Calculated properties

1. AuRuF6 in R-3, rhombohedral, (11-20) surface, terminated by F over F: r²SCAN vertical relaxation of surface fluorine (negative towards the centre of the slab) 0.10 Å
2. Ca2LaRh in Cmcm, (001) surface, ending in Ca over LaRh: r²SCAN vertical relaxation of surface calcium (negative towards the centre of the slab) -0.03 Å
3. Fe2Al3 in I4/mmm, (103) surface, ending in half a plane of Al over Fe: r²SCAN vertical relaxation of surface aluminum (negative towards the centre of the slab) -0.12 Å
4. NaCl-type ScSe, (110) surface, terminated by ScSe over ScSe: r²SCAN vertical relaxation of surface scandium (negative towards the centre of the slab) -0.30 Å, vertical relaxation of surface selenium (negative towards the centre of the slab) 0.14 Å
5. HfVO4 in C2/m, (010) surface, ending in HfVO4 over HfVO4: r2SCAN+U vertical relaxation of surface hafnium (negative towards the centre of the slab) -0.05 Å, vertical relaxation of surface vanadium (negative towards the centre of the slab) -0.12 Å
6. YNiBC in P4/nmm, (100) surface, ending in YNiBC over YNiBC: r²SCAN vertical relaxation of surface yttrium (negative towards the centre of the slab) -0.11 Å, vertical relaxation of surface nickel (negative towards the centre of the slab) -0.19 Å, vertical relaxation of surface boron (negative towards the centre of the slab) -0.13 Å, vertical relaxation of surface carbon (negative towards the centre of the slab) -0.04 Å
7. ScMgNi in Cmcm, (021) surface, ending in Sc over MgNi: r²SCAN vertical relaxation of surface scandium (negative towards the centre of the slab) -0.18 Å
8. MnNi4 in I4/m, tetragonal, (110) surface, terminated by a half layer of Mn over Ni: r²SCAN vertical relaxation of surface manganese (negative towards the centre of the slab) -0.02 Å
9. In2TeSe4 in I4/m, tetragonal, (101) surface, terminated by Se over In: r2SCAN+rVV10 vertical relaxation of surface selenium (negative towards the centre of the slab) 0.26 Å
10. YAu3 in Pmmn, orthorhombic, (100) surface, terminated by YAu3 over YAu3: r²SCAN vertical relaxation of surface yttrium (negative towards the centre of the slab) -0.16 Å
11. SrAuIn in Pnma, (101) surface, ending in SrAu over Sr: r²SCAN vertical relaxation of surface gold (negative towards the centre of the slab) -0.42 Å, vertical relaxation of surface strontium (negative towards the centre of the slab) -0.08 Å
12. Ca2Pd2Ge in Fdd2, orthorhombic, (100) surface, terminated by a half layer of Ge over CaPd: r²SCAN vertical relaxation of surface germanium (negative towards the centre of the slab) -0.37 Å
13. TiNi2Cu in Pmmn, orthorhombic, (001) surface, terminated by Ti over Cu: r²SCAN vertical relaxation of surface titanium (negative towards the centre of the slab) -0.17 Å
14. Tm4Ni2InGe4 in C2/m, (100) surface, ending in half a plane of In over Ge: r²SCAN vertical relaxation of surface indium (negative towards the centre of the slab) -0.14 Å
15. KNiPO4·H2O in Pmn21, orthorhombic, (100) surface, terminated by O over H: r2SCAN+U vertical relaxation of surface oxygen (negative towards the centre of the slab) -0.16 Å
16. Sc5SeS4 in Immm, orthorhombic, (011) surface, terminated by a half layer of Se over Sc: r²SCAN vertical relaxation of surface selenium (negative towards the centre of the slab) 0.17 Å
17. rock-salt YAs in Fm-3m, (100) surface, ending in YAs over YAs: r²SCAN vertical relaxation of surface yttrium (negative towards the centre of the slab) -0.10 Å, vertical relaxation of surface arsenic (negative towards the centre of the slab) 0.06 Å
18. monoclinic ZrO2 in P21/c, monoclinic, (001) surface, terminated by O over O and Zr: r²SCAN vertical relaxation of surface oxygen (negative towards the centre of the slab) -0.13 Å
19. Ce2IrIn8 in P4/mmm, tetragonal, (113) surface, terminated by 2 In over CeIn: r²SCAN vertical relaxation of surface indium (negative towards the centre of the slab) 0.06 Å
20. K6CoSe4 in P63mc, hexagonal, (11-20) surface, terminated by K over KSe: r2SCAN+rVV10 vertical relaxation of surface potassium (negative towards the centre of the slab) -0.04 Å
21. ZrMn6Ge6 in P6/mmm, hexagonal, (10-11) surface, terminated by 2 Ge over 3 Mn: r²SCAN vertical relaxation of surface germanium (negative towards the centre of the slab) -0.02 Å
22. MgMo3S4 in P-1, triclinic, (010) surface, terminated by S over S and Mg: r²SCAN vertical relaxation of surface sulfur (negative towards the centre of the slab) 0.10 Å
23. Sr5As4 in Cmce, orthorhombic, (001) surface, terminated by 2 Sr over As: r2SCAN+rVV10 vertical relaxation of surface strontium (negative towards the centre of the slab) -0.22 Å
24. AgFe(SO4)2 in C2/m, monoclinic, (101) surface, terminated by O over O and 2 O: r2SCAN+U vertical relaxation of surface oxygen (negative towards the centre of the slab) 0.31 Å